{"compound": "triclinic B₂Mg₂O₅", "method": "DFT (r2SCAN)", "maximum polar-mode LO frequency ωLO [cm^-1]": 1571}